antimony selenide (Sb2Se3), neutral selenium vacancy (V_{Se}) (site 2 of 3) in a sheet, 30-atom cell by r²SCAN -> ionization energy 5.10 eV